Calculated properties

crystal & symmetry & theory & largest spin moment on one atom [μB] \\
\hline
Y₅Mo₂O₁₂ & C2/m & rMS-RPBEl & 0.330 \\